DFT results

Q: What does r²SCAN give for the (103) surface of tetragonal BaNi2As2 (I4/mmm) (no spin)?
A: The electron work function is 3.6 eV.

Task: estimate the r²SCAN result for BaCuSi (210) (P2₁3, No. 198).
Answer: electron work function 3.0 eV

Q: What does r²SCAN give for Pt₂IrGa (001) (P4/nmm, No. 129)?
A: The electron work function is 5.3 eV.

Task: estimate the GGA-PBE result for ThTe (210) (Pm-3m, No. 221).
Answer: electron work function 3.4 eV

Task: estimate the r2SCAN+rVV10 result for LaAg₂ (121) (Imma, No. 74).
Answer: electron work function 3.3 eV

Task: estimate the r²SCAN result for hR24-WB₃ (11-23) (R-3m, No. 166).
Answer: electron work function 4.9 eV

Task: estimate the GGA-PBE result for Ca₃Pb (221) (Pm-3m, No. 221).
Answer: electron work function 2.6 eV

Task: estimate the r²SCAN result for CaBe2Ge2-type BaPt₂As₂ (201).
Answer: electron work function 4.0 eV